Computed values

- La₂Ru (R-3m, rhombohedral), non-spin-polarized: r2SCAN calculated band gap Eg 0.00 eV
- CoNi₂Ti (Amm2, orthorhombic): r2SCAN surface energy γ of the lowest-energy face in its most stable termination 2.25 J m⁻², work function Φ for the most stable facet and termination 4.84 eV